DFT (r2SCAN) predicts that boron incorporated on the germanium sublattice adjacent to antimony incorporated on the silicon sublattice (B_{Ge}–Sb_{Si}) in zincblende SiGe (atomically ordered alloy, C_3v-symmetric defect with q = 0) has a mean B–Si distance over 3 neighbors of the defect B atom in a 64-site cell with one k-point of 2.082 Å and a total spin moment m_spin of 0 μB.